Calculated properties

Compound & Symmetry & Method & Remark & Result & measured \\
\hline
nickel antimonide & Fm$\bar{3}$m, no. 225 & LAK & doubtful: it includes the strain energy of another functional's geometry & ΔH$_{f}$ 0.2 eV/atom & NiSb (P63/mmc): formation enthalpy = -68 kJ/mol, or -0.35 eV/atom \\
W$_{2}$Ge$_{3}$C$_{5}$ & I$\bar{4}$m2, no. 119 & DFT-PBEsol & - & ΔH$_{f}$ 0.6 eV/atom & - \\
zuktamrurite (iron diphosphide) & - & DFT-PBEsol & doubtful & hole effective mass (harmonic mean over directions) 3.224 mₑ & - \\
WC-type niobium mononitride & - & optB88-vdW & - & lowest zone-centre optic mode frequency (negative when imaginary) 494.2 1/cm & - \\